Within DFT-HSE06, interstitial F in Ta3N5 (Cmcm) (remark: the guest may have taken a host atom's site) is found to have a distance from the F atom to its nearest neighbour, Ta (charge +5) of 2.15 Å.